Computed values

Q: What does hybrid DFT (HSE06) give for the (110) surface of NH4At (space group P-43m) (9.2 Å film)?
A: The surface energy is 0.12 J m⁻².

Task: estimate the HISS result for antiperovskite Ba3SnO (space group Pm-3m).
Answer: computed E_LUMO − E_HOMO 0.000 eV

Q: What does DFT (r2SCAN) give for Ga2AlAsTe2S (space group Cm, No. 8)?
A: The bulk modulus B0 is 39 GPa.

Q: What does DFT (PBEsol) give for YAgSnTe3(100) surface (space group P2_1/m, No. 11) (t_film = 8.5 Å)?
A: The ionisation energy is 4.23 eV.

Task: estimate the SevenNet-0 (machine-learned potential) result for the (100) surface of Rb2MgHF3 (space group Immm) (10.1 Å film).
Answer: surface energy 0.34 J m⁻²

Task: estimate the DFT (r2SCAN) result for MgCe6Sn (space group P4/mmm, No. 123) (remark: doubtful).
Answer: enthalpy of formation -0.24 eV/atom

Q: What does HISS give for Fe at the Co position (next to 2 B) in Co21Ga2B6 (space group Fm-3m, No. 225) (sublattice concentration 1/21) (remark: doubtful: the cells may be in different spin or electronic states, so their differences needn't come from the stated change)?
A: The near-Fermi-level density of states (DOS, window half-width ≈ 0.4 eV) is 0.178 states/eV per atom, the spin polarisation near the Fermi level is -10.08 %, the net spin magnetic moment per cell is 36.87 μ_B and the maximum spin magnetic moment on a single atom is 3.280 μ_B.

Task: estimate the DFT (r2SCAN) result for La substituting for Ti in B2 TiRu (space group Pm-3m) (12.5% La).
Answer: near-Fermi-level density of states (DOS, window half-width ≈ 0.4 eV) 0.378 states/eV per atom

Task: estimate the N12 result for V2W (space group C2/m).
Answer: near-Fermi-level density of states (DOS, window half-width ≈ 0.4 eV) 1.168 states/eV per atom

Task: estimate the DFT (r2SCAN) result for Zr4C3O (space group Cmmm, No. 65).
Answer: cell length a 6.643 Å, b lattice parameter 9.349 Å and unit-cell edge length c 3.306 Å

Task: estimate the hybrid DFT (HSE06) result for a (010) film of Mg2CuNiGe2 (about 12 Å thick ({001} on the underlying tetragonal axes), with Cd for the outermost Mg).
Answer: workfunction 4.25 eV

Q: What does DFT (PBEsol) give for the (100) surface of Nb2NiGe2 (space group C2/m) (17.1 Å film)?
A: The near-Fermi-level density of states (DOS, window half-width ≈ 0.2 eV) is 0.469 states/eV per atom.

Task: estimate the DFT (PBEsol) result for Fe2Sb2SeS (space group P-1).
Answer: average volume per atom 16.7 A^3/atom

Task: estimate the DFT (r2SCAN) result for Al at the Si position (site 3 of 4) in Pt3Ni3Ge2Si4 (space group Pmm2, No. 25) (sublattice concentration 1/16).
Answer: near-Fermi-level density of states (DOS, window half-width ≈ 0.4 eV) 0.249 states/eV per atom

Task: estimate the DFT (r2SCAN) result for ScZrIn(10-10) surface (space group P6_3/mmc, No. 194) (t_film = 17.3 Å) (remark: doubtful: the cells may differ in a second way, such as a distortion that only some of them made, so their differences needn't come from the stated change).
Answer: near-Fermi-level density of states (DOS, window half-width ≈ 0.2 eV) 1.029 states/eV per atom

Task: estimate the hybrid DFT (HSE06) result for the (110) surface of YHf4Ru5 (space group P4/mmm) (4.6 Å film).
Answer: computed VBM–CBM gap 0.00 eV

Task: estimate the r²SCAN-L result for Cd substituting for Ti (7-fold site) in Ti5Se4 (space group I4/m) (1 in 15) (remark: doubtful: it includes the strain energy of another functional's geometry).
Answer: substitution energy E_sub 2.31 eV

Q: What does PET-OMat-S (machine-learned potential) give for RuRhNi3 (space group Cm, No. 8)?
A: The enthalpy of formation is 0.05 eV/atom.

Q: What does DFT (PBEsol) give for Cl at the I position in Rb3OI (space group Pm-3m, No. 221) (sublattice concentration 1/7)?
A: The substitution energy E_sub is -0.33 eV.

In experiments on Nb3Al (Pm-3n), the band gap is 0 eV (a metal, no gap).
Q: What does LAK give for A15 triniobium aluminide (space group Pm-3n, No. 223)?
A: The computed VBM–CBM gap is 0.00 eV.

Task: estimate the MS2 result for Mg3HgTeSe3 (space group R3m, No. 160).
Answer: computed VBM–CBM gap 1.50 eV

Task: estimate the r²SCAN+rVV10 result for a neutral Pb vacancy defect (site 2 of 2) in Pb3SnTe4 (space group Cmmm, No. 65) (relative to the pure elements, supercell of 32 atoms).
Answer: energy of formation 1.76 eV

Task: estimate the DFT (PBEsol) result for the (001) surface of Hf2CoN2 (space group I4/mmm) (11.6 Å film).
Answer: near-Fermi-level density of states (DOS, window half-width ≈ 0.2 eV) 0.404 states/eV per atom

Task: estimate the hybrid DFT (HSE06) result for the (010) surface of TaSi2C3 (space group Cmc21) (8.5 Å film).
Answer: computed VBM–CBM gap 0.00 eV